Compound	Space group	System	Method	Mean distance to the closest neighbouring atom [Å]	min. Pd–1NN distance [Å]	d_max from Pd to its first coordination shell [Å]
ZrPd3Au2	Cmmm	+2% biaxial strain in the (001) plane, other dimensions held	r2SCAN	2.841	2.834	3.048